Simulation summary

| Compound | Case | Functional | Remark | Surface density of contacts between the film's Zr and the electrode's Ti [per nm²] | Shortest Zr(film)–Ti(electrode) distance [Å] | Mean interfacial bond length between film Zr and electrode Ti [Å] |
|---|---|---|---|---|---|---|
| zero-bias junction of FE Hf$_{0.5}$Zr$_{0.5}$O$_2$(001) (Pca2_1) with Ti-terminated TiN(111) on both sides | 6 cation planes thick, ordered alloy, rock-salt TiN strained to fit the film, abrupt single-domain model, polarization counted from cubic fluorite, at the interface that the polarization points toward | r2SCAN+rVV10 | not checked against measurements; the film became distorted at an interface; the film reconstructed here | 12.6 | 2.87 | 3.31 |